Calculated properties

Q: What does DFT-r2SCAN give for SrPdGa6 (space group P4/mmm)?
A: The colour CIELAB (L*) is 80, the colour CIELAB (a*) is -1, the colour CIELAB (b*) is 0.00 and the colour CIELAB (C*) is 1.

Q: What does DFT-r2SCAN give for Cs4NaNp3O12 (space group Immm)?
A: The net moment is 0.00 μB/atom.

Q: What does r2SCAN+rVV10 give for La8IrPt3Te4 (space group R-3m)?
A: The mean Bader basin volume (La) is 23.1 Å³, the mean Bader basin volume (Ir) is 34.0 Å³, the mean Bader basin volume (Pt) is 34.4 Å³ and the mean Bader basin volume (Te) is 41.8 Å³.

Task: estimate the DFT-r2SCAN result for Sc6CSe3 (space group P21/c).
Answer: states at the Fermi level 0.65 per eV per atom

Q: What does r2SCAN+rVV10 give for NaKCl2 (space group R-3m)?
A: The mean Bader charge (K) is 0.84 e, the mean Bader charge (Na) is 0.89 e and the mean Bader charge (Cl) is -0.86 e.

Q: What does DFT-r2SCAN give for Pd9AuSn2 (space group P4/mmm)?
A: The unscreened plasma energy of free electrons is 3.91 eV, the plasmonic quality −ε1/ε2 at 633 nm is 0.40, the sunlight absorbed by an opaque piece is 36 %, the daylight through a 10 nm film is 23 %, the width of hyperbolic range is 0.00 eV and the mean interband ε2 from 800 to 2500 nm is 46.

Task: estimate the DFT-r2SCAN result for murchisite (Cr5S6) (space group P-31c).
Answer: elastic constant (C11) 135 GPa, elastic constant (C12) 55.6 GPa, elastic constant (C13) 53.4 GPa, elastic constant (C33) 148 GPa, elastic constant (C44) 18.5 GPa and elastic constant (C15) 15.1 GPa

Task: estimate the DFT-r2SCAN result for Ga2Ta3TiC2 (space group P3m1).
Answer: shear modulus 121 GPa, Young's modulus 302 GPa, Poisson ratio 0.24, density 11.2 g/cm³, hydrostatic bulk modulus 196 GPa and universal anisotropy index 0.13

Q: What does r2SCAN+rVV10 give for Sr2Br3Cl (space group C2/m)?
A: The nearest neighbours (Sr–Cl) is 2.95 Å and the nearest neighbours (Sr–Br) is 3.05 Å.

Task: estimate the DFT-r2SCAN result for SnCuIrNi (space group F-43m).
Answer: reflectance (450 nm) 48 %, reflectance (550 nm) 49 %, reflectance (633 nm) 49 % and reflectance (650 nm) 51 %

Task: estimate the DFT-r2SCAN result for MgCuAl3 (space group P21/m).
Answer: states at the Fermi level 0.31 per eV per atom

Task: estimate the DFT-r2SCAN result for Cm2Ni2Cu (space group Immm).
Answer: net moment 0.00 μB per formula unit